Calculated properties

compound, space group, system, method, result
GeSb2S2Te2, R3m, "sheet, 1 layer", DFT-LDA, calculated lowest direct band-gap energy E_dir 0.647 eV
(100) ThNi₂P₂ surface, "P4/nmm, no. 129", 10.2 Å thick layer, GGA-PBEsol, WF 4.05 eV
ordered HfSe₀.₂₅S₁.₇₅, -, 2D form, GGA-PBE, calculated VBM–CBM gap 1.12 eV
VF₄, -, "F-site O (1-fold site) in a sheet, with 12.5% oxygen", PW91, E_vac − E_CBM 7.24 eV
IrPdGe, P4/nmm, -, GGA-PBEsol, average DOS within approximately ±0.4 eV of the Fermi level 0.720 states/eV per atom
(112̄0) InGaAsSb surface, "R3m, no. 160", 8.8 Å thick layer, GGA-PBE, γ_surf 0.43 J/m²
(001) V₂Cl surface, "C222, no. 21", 5.7 Å thick layer, GGA-PBE, average nearest-neighbour interatomic distance 2.388 Å; film thickness (nucleus to nucleus) 3.775 Å; shortest nearest-neighbor distance 2.388 Å
LuAl₃O₆, "R3, no. 146", "Al-site Hg (site 1 of 3), sublattice concentration 1/12", PBE+D3(BJ), calculated largest gap near EF 3.504 eV; calculated highest occupied to lowest unoccupied eigenvalue gap 0.000 eV